Calculations on W16AgAu in C2/m with r²SCAN yield a ⟨d⟩ from the W site to its 14 NNs of 2.935 Å.